Computed values

At the r²SCAN level, a strontium substitutional on lanthanum (SrLa) (10-fold site) in La3Pt2 in R-3, rhombohedral (on 1 of 18 sublattice sites) shows an average DOS within approximately ±0.4 eV of the Fermi level of 0.885 states/eV per atom.